Computed values

## CsZnAs3O6 in R3
r²SCAN results
remark: doubtful
mean Zn-site bond distance (CN = 3): 1.924 Å